* Mo(110) (clean surface), Ti atom (in Cl3Ti; bonded to 3 Cl, and to 3 Mo of the surface) of the adsorbed product of the step TiCl4 → TiCl3* + Cl*, θ = 0.89 nm⁻²: PBEsol ΔSCF on r²SCAN+rVV10 geometries (remark: its lab check passed, but had no case like this; its calibration, in a metal, may not carry over; the product may have lower forms; less sure for a transition metal in a compound) E_B(Ti 2p3/2) (E_F = 0, calibrated to one experimental line) 454.11 eV
* cyclo[C(CH(CH₃)₂)CH₂CH₂C(CH₃)CHCH](ads) on Ru(101̄5): detailed balance with unit sticking on optB88-vdW//rev-vdW-DF2 (remark: the same calculation in rev-vdW-DF2 missed its lab check on binding energies) lg(k_des/s⁻¹) at T = 200 °C -14.9, lg(k_des/s⁻¹) at T = 300 °C -8.9, lg(k_des/s⁻¹) at T = 400 °C -4.8
* V_O + NH complex near the a-SiO₂/a-InGaZnO₄ interface, 5.6 Å from interface 1 on the amorphous SiO₂ side: DFT-HSE06 (remark: one site in one model; not checked against measurements) ΔE_pass vs. gas-phase N₂ and H₂ molecules, negative if exothermic, E_F at the mid-gap of a-InGaZnO₄ 1.47 eV, energy change on passivating with NH₃ and liberating H₂ (negative if exothermic), E_F at mid-gap of amorphous InGaZnO₄ 2.58 eV
* adsorbed layer of C atoms on Al-terminated theta-CuAl₂(001), 1.46 nm² surface supercell: r²SCAN+rVV10//rev-vdW-DF2 (remark: not checked against measurements) E_f per adsorbate at 0.7 nm⁻² (average, referenced to CH₄(g) and H₂(g)) 2.20 eV
* gaseous Fe(chd)(CO)2⁺, cation of: dicarbonyl(1,3-cyclohexadiene)iron: ωB97M-V//ωB97X-D3(BJ) spin multiplicity of the ground state 2
* otherwise H-covered Si(001)-2×1 with rebonded SB steps, reaction Si2H6(g) → SiH3* + SiH3* (dissociative adsorption) at two neighbouring rebonded atoms at a step's foot (bare Si and bare Si), 4.73 nm² cell: transition-state theory on r²SCAN+rVV10 (remark: this method missed its lab check on barriers) log10 of the rate constant in s⁻¹ from the adsorbed state at 800 °C 10.6, log10 of the rate constant in s⁻¹ from the adsorbed state at 1000 °C 10.8
* post-reactive complex for Nb(CH₃)₃Cl₂ + AlCl₃ → Nb(CH₃)₂Cl₃ + Al(CH₃)Cl₂ (ligand exchange, gas phase), total electron spin 0: PBE0-D3(BJ)//ωB97X-D3(BJ) (remark: not checked against measurements) enthalpy at 298 K with respect to the infinitely separated reactants -65.4 kJ/mol
* Ca (single atom) / free-standing pristine 1L 1T-HfS₂, at its adsorption site: r²SCAN+rVV10 (remark: the spin state depends on the k-mesh) Hirshfeld magnetic moment of Ca 0.03 Bohr magnetons, N↑ − N↓ 2 Bohr magnetons